At the ωB97X-D3(BJ) level, the precursor complex for the gas-phase RhCl(PF3)2 + SiH2 → Rh(SiH2Cl)(PF3)2 insertion (singlet state) shows an entropy difference ΔS vs. free reactants (298 K, 1 bar) of -157.3 J/(mol K), a length of the extra rhodium-hydrogen bond connecting the two reaction partners of 1.72 Å, a Mayer bond order for the additional inter-reactant Rh-H bond of 0.41 and a Hirshfeld partial charge summed over the first reactant's atoms of 0.08 e. At the DFT-r2SCAN level, O substituting for As at the As core of a 30° Shockley partial in gallium monoarsenide (GaAs) (space group F-43m) (Burgers vector 1/6⟨112⟩, line along ⟨110⟩, glide plane (111), core structure: glide set, with its core atoms paired along the line, one defect per 16.0 Å of line) shows a distance between O and its closest neighboring atom at the core, charge -1 of 1.96 Å, a net atomic charge of O at the dislocation core from Löwdin population analysis, charge state -1 of -0.68 e, a separation between the most favourable binding site and the centre of the dislocation core in charge state -1 of 1.1 Å and an excess Voronoi volume of its most stable site in the clean dislocation core, for charge state -1 of 4.6 %. According to RPBE//r²SCAN+rVV10, the reaction Hf(MeCp)2Me2 → Hf(MeCp)2Me* + Me* (Hf(MeCp)2Me2 = dimethylbis(methylcyclopentadienyl)hafnium) on pristine Pt(111) (A = 1.07 nm² per cell) (remark: not checked against measurements; its electronic state is in doubt) has a reaction energy from the separated reactants to the adsorbed products of 0.22 eV. At the transition-state theory on optB88-vdW//r²SCAN+rVV10 level, the reaction Ru(EtCp)2 → Ru(EtCp)* + EtCp* (Ru(EtCp)2 = bis(ethylcyclopentadienyl)ruthenium) at a full inhibitor layer of bis(dimethylamino)dimethylsilane (bound by SiMe2(NMe2)2 → SiC6H17N2* + ½ H2; 2.0 per nm²) on pristine Mo(110) (supercell area 1.54 nm², p_gas = 10 Pa) (remark: not checked against measurements; from a constrained structure, not a true saddle; the inhibitors move aside, over an unknown barrier; with estimated vibrations) shows a log10[k(250 °C)/s⁻¹] for the adsorbed precursor state reacting of 0.1. According to HSE06 (partly with r²SCAN force constants) + T-matrix and Boltzmann transport, a vacancy on N's site in beta-Si3N4 (space group P63/m) (2c (on the threefold axis) N site, charge +1, no free-carrier scattering, 1e20 defects/cm³, averaged over directions) (remark: the same calculation in r2SCAN missed its lab check on dopants that give free carriers; the defect's scattering is probably a little low; this method makes the pure crystal's conductivity far too high; a defect's relative effect may be much too large; a lower structure may have been missed; this charge state may not be the stable one) has a relative decrease in lattice thermal conductivity κ_L at 300 K of 49 %. At the r²SCAN+rVV10 level, the reaction O-AlMe(OiPr)* + O → O-Al(OiPr)(CH2)* + OH (hydrogen abstraction by a radical; following O-H* + AlMe2(OiPr) → O-AlMe(OiPr)* + CH4; the grafted Al is bonded to one O and one OH of the surface) on α-cristobalite SiO2(101) with 4.9 Q3 silanols (single Si-OH) per nm² (A = 1.63 nm² per surface cell) shows a change in activation energy on including ZPE, with the adsorbed state as the initial state of -0.08 eV, a zero-point vibrational contribution to the energy of the activated complex, relative to the separated reactants of -0.08 eV, a zero-point energy correction to the adsorption energy before reaction of 0.00 eV and a zero-point vibrational energy (ZPVE) correction to the reaction energy between separated reactants and separated products of -0.12 eV. According to DFT-HSE06, the Cl_O defect in a-In-Ga-Zn-O with a cation ratio of In:Ga:Zn = 1:1:2 (where the host O atom was bonded to Zn at 1.94 and 2.00 Å, to In at 2.12 Å and to Ga at 2.14 Å) (remark: a learned potential made the glass; not checked against measurements; one site in one model) has an energy of reaction of ½Cl2 with the oxygen vacancy of charge 0 to give a filled site of charge +1 (Fermi level at the bottom of the conduction band, negative if energetically favourable) of -1.33 eV and an energy of reaction of ½Cl2 with the oxygen vacancy of charge +2 to give a filled site of charge +1 (Fermi level at the bottom of the conduction band, negative if energetically favourable) of -2.49 eV. According to DFT-r2SCAN, the (110) facet of ruthenium monoaluminide (RuAl) (space group Pm-3m) (slab thickness 16.9 Å, 1×1 surface unit cell, geometry optimized, interplanar distance at the cut 2.11 Å, mixed Ru/Al termination on both faces) (remark: r2SCAN probably overstates the clean faces' magnetism) has a work function φ of 4.79 eV. According to transition-state theory on PBE0-D3(BJ) on r²SCAN+rVV10 geometries, one Ne atom in organosilicate glass (SiCOH) with one methyl group to three Si (modelled as Si30C10O55H30) (remark: not checked against measurements; the glass is a bond-switching model; uncertain by an order of magnitude or more; a real film may be far more permeable) has a log10 P (P in mol m⁻¹ s⁻¹ Pa⁻¹, dilute gas, 25 °C, median of 5 cells) of -17.5, a log10 P (P in mol m⁻¹ s⁻¹ Pa⁻¹, dilute gas, 200 °C, median of 5 cells) of -15.9 and a log10 P (P in mol m⁻¹ s⁻¹ Pa⁻¹, dilute gas, 400 °C, median of 5 cells) of -15.1. At the r²SCAN with HSE06 band edges level, C in an interstitial position in corundum (aluminum(III) oxide) (remark: a lower state may be missing; an unsure finite-size correction; the host's gap may be too narrow) shows a (4+/2+) level relative to the valence band maximum of 3.28 eV and a (4+/2+) level's depth below the conduction band minimum of 4.83 eV. According to DFT-r2SCAN, one hydrogen atom at an oxygen vacancy site in amorphous InGaZnO4 with a low density of 5.53 g/cm³ (defect charge +1, H bridging two Zn at 1.66 and 1.68 Å, H to nearest O 2.67 Å) (remark: a learned potential made the glass; this method's wavenumbers just missed their lab check) has an ω_max of H (harmonic) of 1502 cm⁻¹ and a H Bader charge of -0.38 e. At the r²SCAN+rVV10 level, an isolated slab with 8 metal-atom layers built from bulk P42/nmc HfO2 in the (112) orientation (Miller indices referred to a 3.6 × 3.6 × 5.2 Å cell, clean surface) (remark: not checked against measurements; it may have no barrier to the lower form; only metastable) shows an average nearest-neighbour bond length in cation plane 7 starting from the higher-vacuum-level face of 2.131 Å and an average nearest-neighbour bond length in cation plane 8 starting from the higher-vacuum-level face of 2.075 Å.